Calculated properties

CCCHCHCCC(ads) → CCHCHCC(ads) + C2(ads) on Mo(110)
functional: harmonic transition-state theory on RPBE//rev-vdW-DF2
remark: the saddle has no imaginary mode on a rigid slab
log10 of the forward rate constant in s⁻¹ at 200 °C: 1.8
log10 of the forward rate constant in s⁻¹ at 300 °C: 3.8
log10 of the forward rate constant in s⁻¹ at 400 °C: 5.2
log10 of the reverse rate constant in s⁻¹ at 300 °C, per site at unit coverages: -1.4